Task: estimate the LDA result for Mg-substituted polar orthorhombic HfO<sub>2</sub> with Mg on 3.12% of cation sites and 1.56% of the O sites vacant to compensate it ((111) film, ε<sub>xx</sub> = ε<sub>yy</sub> = +2%, single SQS cell (Hf<sub>31</sub>MgO<sub>63</sub>), lowest unconstrained switching pathway found, 32 f.u. switched) (remark: not checked against measurements; the path passes a structure below both polar states).
Answer: ΔE<sub>sw</sub> (switching barrier) 25.8 meV per formula unit